Calculated properties

We ran learned potential, on a structure that it relaxed and DFT didn't on BaNi2Si2(1 1 0) [#63] and found that its MLIP adsorption energy of CO at the MLIP-relaxed geometry, without DFT relaxation is -1.17 eV.